At the ωB97M-V//ωB97X-D3(BJ) level, I atom loss from gaseous CClBrI to form CClBr (remark: not checked against measurements) shows a bond dissociation energy at 0 K of 1.57 eV.

At the BEEF-vdW on rescaled rev-vdW-DF2 geometries level, Ti in place of one Al atom 1.1 Å below the Al-terminated Al3Ti(110) surface (remark: the same calculation in rev-vdW-DF2 missed its lab check on pure metals) shows a substitution energy (Ti taken from solid Ti, Al returned to solid Al) of 0.31 eV and a segregation energy (from the like site 4.0 Å deep, negative if this site is favored) of 0.01 eV.

At the LAK on r2SCAN geometries level, an O atom (bonded to 2 In and 1 Ga; 2.96 Å from the defect) at an O vacancy (charge 0; the missing O was bonded to 1 In, 1 Ga and 2 Zn; nearest metals Zn at 1.6 Å, Zn at 1.7 Å, In at 2.1 Å, Ga at 2.9 Å and Ga at 3.7 Å) in amorphous 1:1:2 indium-gallium-zinc oxide (remark: such values missed their lab check; a learned potential made the glass; includes a lasting rearrangement of the glass; the sign means little, as η is near 1) shows a quadrupole coupling C_Q of ¹⁷O of 3.88 MHz.

At the harmonic transition-state theory on RPBE//rev-vdW-DF2 level, the dissociation of adsorbed SiFI into adsorbed SiF and I on Si/Ti-terminated C54 TiSi2(131) (a < b < c setting) (remark: no saddle was found on the path) shows a log10 of the forward rate constant in s⁻¹ (200 °C) of 12.3, a log10 of the forward rate constant in s⁻¹ (300 °C) of 12.6, a log10 of the forward rate constant in s⁻¹ (400 °C) of 12.7 and a log10 of the backward rate constant in s⁻¹ (300 °C, per site at unit coverages) of 9.1.

At the harmonic transition-state theory on optB88-vdW//rev-vdW-DF2 level, H loss from adsorbed NH2 to give NH* and H* on β-Mo2N(001) with Mo/N termination (remark: the same calculation in rev-vdW-DF2 missed its lab check on barriers) shows a log10 of the forward rate constant in s⁻¹ (200 °C) of 2.4, a log10 of the forward rate constant in s⁻¹ (300 °C) of 4.3, a log10 of the forward rate constant in s⁻¹ (400 °C) of 5.6 and a log10 of the backward rate constant in s⁻¹ (300 °C, per site at unit coverages) of 0.6.

At the RPBE//rev-vdW-DF2 level, AlCl2I(ads) → AlCl2(ads) + I(ads) on Al-terminated θ-phase CuAl2(001) (remark: this method puts whole depositions too far uphill) shows a reaction energy (each species adsorbed separately) of 0.05 eV.

At the r2SCAN-D4//ωB97X-D3(BJ) level, the gas-phase dissociative electron attachment e⁻ + Te(CF3)Cl → TeCl + CF3⁻ (remark: not checked against measurements) shows a thermochemical threshold energy at 0 K of 0.42 eV.

According to r2SCAN meta-GGA, Ni impurity at the Σ5 (310)[001] symmetric tilt grain boundary in face-centered cubic Cu (1 solute atom per 0.81 nm²) (remark: this method missed its lab check) has a segregation energy from a substitutional site in bulk Cu (negative if bound) (most stable site) of 0.00 eV.